Simulation summary

## Li₃Cr₂VO₆ (C2/m, No. 12)
r2SCAN+U (on a learned potential's structures, which DFT didn't relax again where its forces were small, with any size correction from that potential's own relaxations) results
Em (H_i, lowest-barrier path): 0.415 eV

## PrVO₃ (P2₁/c, No. 14), ion: H, by: interstitial, directions: 1
r2SCAN+U (on a learned potential's structures, which DFT didn't relax again where its forces were small, with any size correction from that potential's own relaxations) results
Em (H_i, lowest-barrier path): 0.474 eV

## Ca₂HfO₄ (Pbam, No. 55)
r2SCAN (on a learned potential's structures, which DFT didn't relax again where its forces were small, with any size correction from that potential's own relaxations) results
Em (H_i, lowest-barrier path): 0.446 eV

## TbSnO₃Cl (C2/m, No. 12)
r2SCAN (on a learned potential's structures, which DFT didn't relax again where its forces were small, with any size correction from that potential's own relaxations) results
Em (H_i, lowest-barrier path): 1.025 eV

## tricalcium aluminate (Ca₃Al₂O₆) (I4/mmm, No. 139), ion: H, by: interstitial, directions: 1
r2SCAN (on a learned potential's structures, which DFT didn't relax again where its forces were small, with any size correction from that potential's own relaxations) results
Em (H_i, lowest-barrier path): 0.327 eV

## Cu₇GaAl₄ (P1̄, No. 2), ion: H, by: interstitial, directions: 1
r2SCAN (on a learned potential's structures, which DFT didn't relax again where its forces were small, with any size correction from that potential's own relaxations) results
Em (H_i, lowest-barrier path): 0.35 eV